Computed values

r2SCAN run on strontium gallium fluoride (SrGaF6) in Fm-3m finished: principal EFG component V_zz at the Sr site = 0.00 ×10²¹ V/m², principal EFG component V_zz at the Ga site = 0.00 ×10²¹ V/m², principal EFG component V_zz at the F site = 5.04 ×10²¹ V/m², quadrupole asymmetry parameter for fluorine = 0.00
r2SCAN run on YGeS3 in P21/c finished: principal EFG component V_zz at the Y site = -6.44 ×10²¹ V/m², quadrupole asymmetry parameter for yttrium = 0.80, principal EFG component V_zz at the Ge site = -6.65 ×10²¹ V/m², quadrupole asymmetry parameter for germanium = 0.32, absolute value of eQV_zz/h at the germanium nucleus = 31.5 MHz, max. NQR freq. (Ge) = 5.21 MHz
r2SCAN run on lanthanum plutonium sulfide (LaPuS3) in Pnma finished: principal EFG component V_zz at the La site = -8.12 ×10²¹ V/m², quadrupole asymmetry parameter for lanthanum = 0.20, absolute value of eQV_zz/h at the lanthanum nucleus = 40.4 MHz, max. NQR freq. (La) = 8.63 MHz
r2SCAN run on lanthanum scandium silicide (La2Sc3Si4) in Pnma finished: principal EFG component V_zz at the La site = 10.5 ×10²¹ V/m², quadrupole asymmetry parameter for lanthanum = 0.49, absolute value of eQV_zz/h at the lanthanum nucleus = 52.5 MHz, max. NQR freq. (La) = 11.0 MHz
r²SCAN+rVV10 run on BaCa2ZnSe4 in Cmcm finished: principal EFG component V_zz at the Ba site = -1.72 ×10²¹ V/m², quadrupole asymmetry parameter for barium = 0.46, absolute value of eQV_zz/h at the barium nucleus = 9.84 MHz, max. NQR freq. (Ba) = 5.09 MHz, principal EFG component V_zz at the Ca site = 1.29 ×10²¹ V/m², quadrupole asymmetry parameter for calcium = 0.10
r2SCAN run on La3Rh2Ga3 intermetallic in P-62m finished: principal EFG component V_zz at the Ga site = -8.62 ×10²¹ V/m², quadrupole asymmetry parameter for gallium = 0.18, absolute value of eQV_zz/h at the gallium nucleus = 35.6 MHz, max. NQR freq. (Ga) = 17.9 MHz
r²SCAN+rVV10 run on Y4SbSe2 in Cmcm finished: principal EFG component V_zz at the Sb site = 14.1 ×10²¹ V/m², quadrupole asymmetry parameter for antimony = 0.90, absolute value of eQV_zz/h at the antimony nucleus = 185 MHz, max. NQR freq. (Sb) = 49.8 MHz, principal EFG component V_zz at the Se site = -3.21 ×10²¹ V/m², quadrupole asymmetry parameter for selenium = 0.44
r2SCAN run on barium zinc niobium oxide (Ba4ZnNb3O12) in Im-3m finished: principal EFG component V_zz at the Ba site = -2.01 ×10²¹ V/m², quadrupole asymmetry parameter for barium = 0.00, absolute value of eQV_zz/h at the barium nucleus = 11.4 MHz, max. NQR freq. (Ba) = 5.72 MHz, principal EFG component V_zz at the Zn site = 0.00 ×10²¹ V/m², principal EFG component V_zz at the Nb site = -12.3 ×10²¹ V/m²